DFT results

When O substituting for N in a TiN(001)/monoclinic HfO2(010)/TiN(001) stack (at interface 1, in the electrode monolayer next to the oxide, with 5 Ti–defect bonds, 9.4×10¹³ cm⁻²) is calculated with DFT-r2SCAN (remark: one site in one model), the closest-neighbor bond length of the O atom, to Ti is 2.12 Å and the QTAIM atomic charge of O is -1.40 e.